Simulation summary

ordered Sn$_{0.25}$Si$_{0.75}$ (space group R3m) | GFN1-xTB (tight binding) | volume per atom 24.1 A^3/atom